Computed values

formula  symmetry  system  method  remark  result
Sr6N2BiSb  Fm-3m  -  DFT-LDA  -  E_form -1.28 eV atom⁻¹
ordered Hf0.5Zr1.5TaN3  #8  S-on-N substitution (SN) (next to 2 Hf, 2 Ta and 2 Zr), 1 of 18 replaced  r2SCAN meta-GGA  -  density of states within about 0.4 eV of the Fermi energy 0.340 states/eV per atom
ordered ScIn2Te0.5S3.5  #6  -  r²SCAN+D3(BJ)  -  cell volume per atom 25.6 Å^3/atom
Pd2AgSn  #123  neutral interstitial He (He_{i}), supercell of 32 atoms  mBEEF  -  density of states within about 0.4 eV of the Fermi energy 0.437 states/eV per atom
Ag4Zn5Al  P4/mmm  (110) surface, 7.9 Å film  DFT (PBEsol)  -  electron work function 4.41 eV
ordered Zr0.5Ti0.5TaN2  #25  neutral Ta antisite on the Ti site (TaTi), supercell of 32 atoms  DFT (PBEsol)  -  density of states within about 0.4 eV of the Fermi energy 0.346 states/eV per atom
NbV4Pt5  P4/mmm  -  HISS  -  calculated band-gap energy 0.00 eV
SnPb2Cd2S5  Cm  -  LC-ωPBE  doubtful: it includes the strain energy of another functional's geometry  enthalpy of mixing ΔH_mix from the C2/m end members Pb3Cd2S5 and Sn3Cd2S5 -6.542 meV per atom
InGa2As3  #157  Sb-on-As substitution (SbAs) (next to 4 Ga), 1 of 18 replaced  HSE06 hybrid DFT  -  calculated largest energy gap near the Fermi level 0.722 eV; calculated energy gap between occupied and unoccupied states 0.722 eV
CaPdCuZn (11-20) surface  #160  slab thickness = 4.3 Å  vdW-DF-C09  -  density of states within about 0.2 eV of the Fermi energy 0.385 states/eV per atom
LaIr4Se8  #166  I-on-Se substitution (ISe) (site 1 of 2), 1 of 16 replaced  DFT (PBEsol)  -  substitution energy E_sub -0.34 eV
MgY2F8 (110) surface  #12  slab thickness = 11.0 Å  HSE06 hybrid DFT  -  calculated direct band gap 8.268 eV
LaPtAlSi2  I4mm  (100) surface, 8.7 Å film  HSE06 hybrid DFT  doubtful: it includes the strain energy of another functional's geometry  E_surf 1.10 J/m2
Hf5ZrSn2Ge  #38  -  DFT (PBEsol)  -  cell volume per atom 20.8 Å^3/atom
Co3CuAl4 (110) surface  #123  slab thickness = 4.0 Å  BEEF-vdW  -  density of states within about 0.2 eV of the Fermi energy 1.002 states/eV per atom
Fr2TaSCl5  #107  neutral Cl self-interstitial (Cl_{i}), supercell of 36 atoms  HSE06 hybrid DFT  -  calculated largest energy gap near the Fermi level 2.542 eV; calculated energy gap between occupied and unoccupied states 0.000 eV; cell spin magnetic moment 1 Bohr magnetons; maximum site-projected spin moment 0.557 Bohr magnetons
ordered Mg0.8Zn0.2S0.6Se0.4  #8  -  HSE06 hybrid DFT  -  mass density 2.947 g/cm^3; average nearest-neighbor distance ⟨dNN⟩ 2.441 Å; lattice constant a 13.48 Å; b 4.042 Å; lattice constant c 9.932 Å; cell angle beta (conventional cell) 119.8 degrees
Ti3Rh2In3  #189  neutral In antisite on the Ti site (InTi), 24-atom cell, chemical potentials of the pure elements  optPBE-vdW  doubtful: it includes the strain energy of another functional's geometry  formation energy E_f 1.54 eV
MgIr2Zn6  R-3m  (11-20) surface, 7.3 Å film  DFT (PBEsol)  -  E_surf 1.25 J/m2
CaMgAu2  R-3m  (11-20) surface, 9.3 Å film  PBEsol+D3(BJ)  -  density of states within about 0.2 eV of the Fermi energy 0.432 states/eV per atom
Fe3Co2 (101) surface  #123  slab thickness = 11.0 Å  EAM (force field)  -  E_surf 1.96 J/m2
hexagonal YSi2  -  Mg-on-Si substitution (MgSi), 1 of 16 replaced  HSE06 hybrid DFT  -  substitution energy E_sub -0.06 eV
Ta2Nb2Pt5  Immm  -  vdW-DF3-opt1  -  density of states within about 0.4 eV of the Fermi energy 0.915 states/eV per atom
CdI2-type HfS2  -  Gd-on-Hf substitution (GdHf), 1 of 9 replaced  r²SCAN+D3(BJ)  -  substitution energy E_sub 0.90 eV
double perovskite LiLa2RuO6  -  neutral Li antisite on the La site (LiLa), supercell of 40 atoms  HSE06 hybrid DFT  not the ground state  calculated energy gap between occupied and unoccupied states 0.480 eV; cell spin magnetic moment 10 Bohr magnetons; maximum site-projected spin moment 1.793 Bohr magnetons
SrIrZn2 (10-10) surface  #194  slab thickness = 11.2 Å  DFT (PBEsol)  -  E_surf 1.11 J/m2
WMo2Ge3Si3  #8  -  r2SCAN meta-GGA  -  density of states within about 0.4 eV of the Fermi energy 0.141 states/eV per atom
Cu2CrS4  -  neutral Cu antisite on the S site (CuS) in a sheet, supercell of 28 atoms  N12-SX  doubtful  calculated largest energy gap near the Fermi level 1.019 eV; calculated energy gap between occupied and unoccupied states 1.019 eV
In2AlAs2Sb (010) surface  #8  slab thickness = 4.3 Å  r2SCAN meta-GGA  -  ionization potential 5.37 eV
Mg2IrSi2 (100) surface  #127  slab thickness = 9.3 Å  DFT (PBEsol)  -  E_surf 1.68 J/m2
K3BP2 (110) surface  #15  slab thickness = 6.2 Å  r²SCAN+D3(BJ)  doubtful: it includes the strain energy of another functional's geometry  E_surf 0.35 J/m2
ordered Mg0.4Cd0.4Zn0.2Te  #8  Sb-on-Te substitution (SbTe) (site 1 of 5), 1 of 15 replaced  HSE06 hybrid DFT  -  calculated energy gap between occupied and unoccupied states 0.000 eV